First-principles data

H-covered (110) surface of diamond, neutral S atom on C's site, 1.07 nm² cell / RPBE//r2SCAN+rVV10 (remark: r2SCAN+rVV10 missed its lab check; a carrier lies partly on the slab's underside; includes a rearrangement of the surface; its electronic state is in doubt; the reference's carrier lies at the surface, so it depends on that one's depth) / segregation energy from the fifth atomic layer to the top atomic layer, with that site's H gone to the gas as ½ H2 (negative if favourable): -6.13 eV